DFT results

When AlBr2 adsorbed on Mo(111) is calculated with rev-vdW-DF2 (remark: some starts fell apart, so it may be short-lived), the shortest adsorbate-to-substrate Al–Mo bond distance is 2.66 Å, the shortest adsorbate-to-substrate Br–Mo bond distance is 2.60 Å and the d_max(Al-Br) within the adsorbate is 2.59 Å.